Al on In's site next to Si on In's site in bixbyite In2O3 in Ia-3 (charge +1, C1 symmetry) was studied in r2SCAN (remark: the structure may be metastable in r2SCAN; the defect has a further local mode, which wasn't calculated), where its interatomic distance d_Si–O from the defect Si, averaged over 4 adjacent O atoms equals 1.687 Å, its interatomic distance d_Al–O from the defect Al, averaged over 2 adjacent O atoms equals 1.846 Å and its total spin moment m_spin equals 0 μ_B.

La on Zr's site next to Si on Zr's site in monoclinic ZrO2 in P21/c (charge -1, C1 symmetry) was studied in PBEsol at r²SCAN's lattice, where its interatomic distance d_Si–O from the defect Si, averaged over 4 adjacent O atoms equals 1.669 Å.

Within HSE06 at r²SCAN's lattice, the Sr-Si pair (Sr_Hf–Si_Hf) in ferroelectric orthorhombic HfO2 (defect charge -2, C1 point symmetry) is found to have an interatomic distance d_Si–O from the defect Si, averaged over 4 adjacent O atoms of 1.673 Å.

The Si-Al pair (Si_Ge–Al_Ge) in alpha-quartz GeO2 (defect charge -1, C1 point symmetry) was studied in HSE06 at r²SCAN's lattice, where its interatomic distance d_Si–O from the defect Si, averaged over 4 adjacent O atoms equals 1.622 Å and its interatomic distance d_Al–O from the defect Al, averaged over 4 adjacent O atoms equals 1.745 Å.